Within HSE06, interstitial Cu in monoclinic HfO2 (P21/c) (charge +2, spin 1/2, about Ci symmetry, nucleus: Hf with 7 O at 2.04 to 2.20 Å, 2.96 Å from the atom with the most spin, mean of 2 alike) is found to have a Voronoi spin population of the atom of -0.003 electrons and an integrated d spin density inside the atomic PAW sphere of -0.003 electrons.